First-principles data

## a-InGaZnO4 (low density, 5.24 g/cc), In atom (neighbours O at 2.05, 2.07 and 2.14 Å; nearest metal Zn at 3.25 Å; 3.18 Å from the defect) with the most spin in its sphere at an O vacancy holding one H (charge 0; as H on metal; the missing O was bonded to 2 Ga and 2 Zn; nearest metals Ga at 1.7 Å, Zn at 2.5 Å, Ga at 2.9 Å, In at 3.3 Å and Zn at 3.5 Å)
DFT (r2SCAN) results
remark: not checked against measurements; a learned potential made the glass; this method's Ga and In couplings were 30 to 70% too small in two measured radicals; the isotropic part lacks core polarization; this form is never the stable one in HSE06
isotropic ¹¹⁵In hyperfine coupling: 5693 MHz
principal ¹¹⁵In hyperfine value (smallest in size): 5589 MHz
principal ¹¹⁵In hyperfine value (middle in size): 5590 MHz
principal ¹¹⁵In hyperfine value (largest in size): 5899 MHz